Calculations on Sr2VBr6 (space group C2/m) (temperature: 300) with Boltzmann equation in r2SCAN+U+rVV10 yield a κ_L,max/κ_L,min (300 K, r2SCAN+U+vdW) of 2.6, a vdW-corrected r2SCAN+U average fractional phonon linewidth at 300 K of 2.5 % and a relative contribution of phonon coherences to the lattice thermal conductivity at 300 K (BTE, r2SCAN+U) of 6.00 %.